Simulation summary

With HSE, we obtain for InSbO3 [R3m] a calculated bandgap energy of 4.19 eV.